Simulation summary

BuNH2 adsorbed on bare W(110), molecularly adsorbed at 0.88 per nm² | rev-vdW-DF2 | shortest bond length between an N atom of the adsorbate and an W atom of the surface 2.30 Å